Simulation summary

AgHgTaSe4 (I-4) by r2SCAN with spin-orbit coupling => valley splitting energy at the top of the valence band with the r2SCAN meta-GGA 0.000 meV